## ordered Al$_{0.5}$In$_{0.5}$P (space group P$\bar{4}$m2)
PBE+D3 results
remark: doubtful: it includes the strain energy of another functional's geometry
mixing energy relative to InP and AlP in the F$\bar{4}$3m structure: -41.52 meV per atom